First-principles data

| formula | symmetry | case | theory | remark | result |
|---|---|---|---|---|---|
| Zn$_4$SO$_7$ | F-43m | - | r²SCAN+rVV10 | - | average DOS within approximately ±0.4 eV of the Fermi level 0.099 states/eV per atom |
| ruthenium cobalt nickel silicide RuCoNi$_2$Si$_8$ | Cmmm | P = 12 GPa | PBE | - | average DOS within approximately ±0.4 eV of the Fermi level 0.246 states/eV per atom |
| YCrO4 | I41/a | +2% biaxial strain in the (001) plane | PW91 | - | average DOS within approximately ±0.4 eV of the Fermi level 0.354 states/eV per atom; electron spin polarization in an energy window around E$_F$ 94.30 %; largest single-site spin moment (m$_{max}$) 0.915 Bohr magnetons |
| platinum cobalt nickel silicide PtCoNi$_2$Si$_8$ | R3m | P = 6 GPa | LAK | - | average DOS within approximately ±0.4 eV of the Fermi level 0.181 states/eV per atom |
| Co3Pd | Imm2 | no spin | r2SCAN | - | average DOS within approximately ±0.4 eV of the Fermi level 2.503 states/eV per atom |
| TaNbW$_2$S$_4$Se$_4$ | P-6m2 | -0.8% (0001) biaxial strain | WC | - | average DOS within approximately ±0.4 eV of the Fermi level 0.391 states/eV per atom |
| cobalt zinc oxide CoZnO$_2$ | P3m1 | - | PBEsol | doubtful | average DOS within approximately ±0.4 eV of the Fermi level 0.549 states/eV per atom; electron spin polarization in an energy window around E$_F$ -70.45 % |
| Ta3VC4 | P21/m | -1% biaxial strain in the (001) plane | PBEsol | - | average DOS within approximately ±0.4 eV of the Fermi level 0.375 states/eV per atom; E$_{strain}$ 4.338 meV atom⁻¹; avg. in-plane stress (+ = tension) -6.602 GPa |
| rubidium rhenium oxide RbRe$_2$O$_6$ | Fd-3m | - | PBEsol | - | average DOS within approximately ±0.4 eV of the Fermi level 0.605 states/eV per atom; electron spin polarization in an energy window around E$_F$ 2.06 % |
| Ga$_4$As$_2$N$_3$Sb$_3$ | Cm | - | rSCAN | doubtful | average DOS within approximately ±0.4 eV of the Fermi level 0.214 states/eV per atom |
| Pb$_3$C$_2$Ge | Cm | - | PBE | - | average DOS within approximately ±0.4 eV of the Fermi level 0.183 states/eV per atom |
| ruthenium iridium oxide RuIrO$_4$ | P2$_1$/c | -1.5% (001) biaxial strain | vdW-DF | - | average DOS within approximately ±0.4 eV of the Fermi level 0.568 states/eV per atom |
| ordered WGe$_{0.5}$Si$_{1.5}$ | Pm | +3% [001] uniaxial strain, lateral dimensions fixed | PBEsol | - | average DOS within approximately ±0.4 eV of the Fermi level 0.174 states/eV per atom; E$_{strain}$ 16.80 meV atom⁻¹; uniaxial stress σ (positive in tension) 12.52 GPa |
| AuCu2In3 | P-3m1 | - | LDA (VWN) | - | average DOS within approximately ±0.4 eV of the Fermi level 0.417 states/eV per atom |
| molybdenum chromium nitride Mo$_7$CrN$_8$ | Pmm2 | -1.2% (001) biaxial strain | PBEsol | - | average DOS within approximately ±0.4 eV of the Fermi level 0.453 states/eV per atom; E$_{strain}$ 7.331 meV atom⁻¹; avg. in-plane stress (+ = tension) -10.13 GPa |
| HfTiV2O8 | P2 | at 3 GPa | PBEsol | - | average DOS within approximately ±0.4 eV of the Fermi level 0.384 states/eV per atom; electron spin polarization in an energy window around E$_F$ 92.79 %; largest single-site spin moment (m$_{max}$) 1.039 Bohr magnetons |